With r²SCAN, we obtain for O on Se's site next to interstitial H in 2H-WSe2 (P63/mmc) a transition level ε(1+/0) measured from the VBM of 0.99 eV and a transition level ε(0/1-) measured from the VBM of 1.16 eV.
Calculations on B vacancy in La3BO3N2 (Pnma) with r2SCAN with HSE06 band edges yield a transition level ε(3+/2+) measured from the VBM of 0.78 eV, a transition level ε(3+/2+) measured down from the CBM of 1.37 eV, a transition level ε(2+/1+) measured from the VBM of 1.13 eV, a transition level ε(2+/1+) measured down from the CBM of 1.02 eV, a transition level ε(1+/0) measured from the VBM of 1.49 eV and a transition level ε(1+/0) measured down from the CBM of 0.66 eV.
Calculations on a Zr dopant on an Y site in SrY₂Si₃O₁₀ (P-1) (lattice site 2i, frac. coords [0.34, 0.24, 0.69]) with r2SCAN with HSE06 band edges yield a transition level ε(1+/0) measured from the VBM of 5.49 eV, a transition level ε(1+/0) measured down from the CBM of 1.33 eV, a transition level ε(0/1-) measured from the VBM of 6.25 eV, a transition level ε(0/1-) measured down from the CBM of 0.56 eV, a transition level ε(1-/2-) measured from the VBM of 6.35 eV and a transition level ε(1-/2-) measured down from the CBM of 0.46 eV.
With r2SCAN with HSE06 band edges, we obtain for a F dopant on an O site in mullite-type Bi₂Al₄O₉ (Wyckoff site 4g, x = 0.14, y = 0.07, z = 0) (remark: further charges may be stable) a transition level ε(1+/0) measured from the VBM of 3.54 eV and a transition level ε(1+/0) measured down from the CBM of 0.56 eV.
Calculations on a S dopant on a N site in Sr₂VN₃ (C2/c) (frac. coords [0.22, 0.34, 0.37], Wyckoff symbol 8f) with r2SCAN with HSE06 band edges (remark: further charges may be stable) yield a transition level ε(1+/0) measured from the VBM of 2.03 eV and a transition level ε(1+/0) measured down from the CBM of 0.50 eV.
With r2SCAN with HSE06 band edges, we obtain for a missing S atom in Cu₄Zr₇S₁₆ (R3m) (at (0.17, 0.83, 0.02) on the 9b Wyckoff position) (remark: further charges may be stable) a transition level ε(2+/1+) measured from the VBM of 1.06 eV, a transition level ε(2+/1+) measured down from the CBM of 0.03 eV, a transition level ε(1+/0) measured from the VBM of 1.08 eV and a transition level ε(1+/0) measured down from the CBM of 0.01 eV.
Calculations on N on O's site in HfSiO4 (I41/amd) with HSE yield a transition level ε(2+/1+) measured from the VBM of 1.12 eV, a transition level ε(2+/1+) measured down from the CBM of 6.12 eV, a transition level ε(1+/0) measured from the VBM of 1.39 eV, a transition level ε(1+/0) measured down from the CBM of 5.85 eV, a transition level ε(0/1-) measured from the VBM of 2.60 eV and a transition level ε(0/1-) measured down from the CBM of 4.64 eV.
Calculations on Al on Mg's site in Ba2MgBi2 (Cmc21) with r2SCAN+rVV10 with HSE06 band edges yield a transition level ε(1+/0) measured from the VBM of 0.94 eV and a transition level ε(1+/0) measured down from the CBM of 0.01 eV.
Calculations on a complex of a missing O atom and a Ga dopant on an Al site in θ-aluminium oxide (C2/m) with PBE0 (remark: Ga_Al–v_O(+2) has rearranged away from the named sites) yield a transition level ε(2+/0) measured from the VBM of 3.07 eV.
Calculations on a missing Ca atom in SrCa₂Se₃ (P-3m1) with r2SCAN+rVV10 with HSE06 band edges yield a transition level ε(1-/2-) measured from the VBM of 0.87 eV and a transition level ε(1-/2-) measured down from the CBM of 2.10 eV.
Calculations on Mg on Ca's site in cotunnite-type CaH2 (Pnma) with HSE yield a transition level ε(2+/0) measured from the VBM of 1.15 eV and a transition level ε(2+/0) measured down from the CBM of 2.91 eV.
With r2SCAN with HSE06 band edges, we obtain for a W dopant on a Nb site in scheelite lutetium orthoniobate (remark: further charges may be stable) a transition level ε(1+/0) measured from the VBM of 3.98 eV and a transition level ε(1+/0) measured down from the CBM of 1.37 eV.